compound, case, method, remark, result
the reaction Si(CH3)3(OC(CH3)(CHC(CH3)(O)))* → acac* + Si(CH3)3* on Cu(111), acac: acetylacetonate, harmonic transition-state theory on optB88-vdW//rev-vdW-DF2, the same calculation in rev-vdW-DF2 missed its lab check on barriers, log₁₀ of the forward rate constant kf (s⁻¹) at 200 °C -3.7; log₁₀ of the forward rate constant kf (s⁻¹) at 300 °C -0.9; log₁₀ of the forward rate constant kf (s⁻¹) at 400 °C 1.1; base-10 logarithm of the per-site reverse rate constant in s⁻¹ at 300 °C and unit coverages 3.8; log10 of the reactive sticking probability at 300 °C -9.2
reaction Ru(cyclo[CH2CHCHCHCHCH])(PhEt)* → Ru(PhEt)* + cyclo[CH2CHCHCHCHCH]* on Ru(10-11), PhEt: ethylbenzene, harmonic transition-state theory on optB88-vdW//rev-vdW-DF2, "the same calculation in rev-vdW-DF2 missed its lab check on barriers; an adsorbate's ring lies on the surface, and has nearly left its metal; the saddle is mainly another motion than the bond's breaking", log₁₀ of the forward rate constant kf (s⁻¹) at 200 °C 10.2; log₁₀ of the forward rate constant kf (s⁻¹) at 300 °C 10.7; log₁₀ of the forward rate constant kf (s⁻¹) at 400 °C 11.1
Ir(hfac)(CO)2* → Ir(CF3C(O)CC(CF3)O)(CO)2* + H* step on an iridium(111) surface precovered with 23.0 boron atoms per nm², "1.61 nm² cell, hfac: hexafluoroacetylacetonate", harmonic transition-state theory on r2SCAN+rVV10//rev-vdW-DF2, "the same calculation in rev-vdW-DF2 missed its lab check on clean surfaces' barriers; the surface itself rearranges; the layer rearranges into a higher form than its reference, and a lower one may exist; the layer has a lower arrangement that the search missed; the search may have missed a lower arrangement of the layer; may be too fast, as any rise to the separated fragments isn't counted", log₁₀ of the forward rate constant kf (s⁻¹) at 200 °C -7.8; log₁₀ of the forward rate constant kf (s⁻¹) at 300 °C -3.9; log₁₀ of the forward rate constant kf (s⁻¹) at 400 °C -1.3
reaction HfHCpCl2* → HfHCl2* + (Cp)* on Hf/N-terminated HfN(100), -, harmonic transition-state theory on optB88-vdW//rev-vdW-DF2, the same calculation in rev-vdW-DF2 missed its lab check on barriers; DFT didn't follow the whole path, log₁₀ of the forward rate constant kf (s⁻¹) at 200 °C -0.9; log₁₀ of the forward rate constant kf (s⁻¹) at 300 °C 1.6; log₁₀ of the forward rate constant kf (s⁻¹) at 400 °C 3.3; base-10 logarithm of the per-site reverse rate constant in s⁻¹ at 300 °C and unit coverages 5.9
the reaction Ti(N(CH3)2)2Cl2* → Ti(N(CH3)2)2Cl* + Cl* on Al-terminated γ-TiAl(110) precovered with 17.5 Al per nm², 1.37 nm² cell, harmonic transition-state theory on optB88-vdW//rev-vdW-DF2, "the same calculation in rev-vdW-DF2 missed its lab check on clean surfaces' barriers; may be too fast, as any rise to the separated fragments isn't counted", log₁₀ of the forward rate constant kf (s⁻¹) at 200 °C 11.0; log₁₀ of the forward rate constant kf (s⁻¹) at 300 °C 11.4; log₁₀ of the forward rate constant kf (s⁻¹) at 400 °C 11.7; log10 of the reactive sticking probability at 300 °C 0.0
the reaction SiH3SiH* → SiH3* + SiH* on Ni/Si-terminated NiSi(010) (axes b < a < c), -, harmonic transition-state theory on optB88-vdW//rev-vdW-DF2, the same calculation in rev-vdW-DF2 missed its lab check on barriers; the saddle has no imaginary mode on a rigid slab; the saddle is mainly another motion than the bond's breaking, log₁₀ of the forward rate constant kf (s⁻¹) at 200 °C 8.7; log₁₀ of the forward rate constant kf (s⁻¹) at 300 °C 9.5; log₁₀ of the forward rate constant kf (s⁻¹) at 400 °C 10.0
reaction Zr(C2H5)Cl3* + H* → ZrCl3* + C2H6* on Al-terminated D023-ZrAl3(110), -, harmonic transition-state theory on optB88-vdW//rev-vdW-DF2, "the same calculation in rev-vdW-DF2 missed its lab check on barriers; the saddle is only one stage's, and another may be higher; DFT didn't follow the whole path", "log10 of the site-normalized forward rate constant in s⁻¹ at unit coverages, 200 °C 4.8; log10 of the site-normalized forward rate constant in s⁻¹ at unit coverages, 300 °C 6.3; log10 of the site-normalized forward rate constant in s⁻¹ at unit coverages, 400 °C 7.4; base-10 logarithm of the per-site reverse rate constant in s⁻¹ at 300 °C and unit coverages 6.6"
the reaction SiHF3* → SiF3* + H* on Si-terminated ZrSi2(021) (axes c < a < b), -, harmonic transition-state theory on optB88-vdW//rev-vdW-DF2, the same calculation in rev-vdW-DF2 missed its lab check on barriers, log₁₀ of the forward rate constant kf (s⁻¹) at 200 °C 9.7; log₁₀ of the forward rate constant kf (s⁻¹) at 300 °C 10.0; log₁₀ of the forward rate constant kf (s⁻¹) at 400 °C 10.3; base-10 logarithm of the per-site reverse rate constant in s⁻¹ at 300 °C and unit coverages 1.5; log10 of the reactive sticking probability at 300 °C -2.9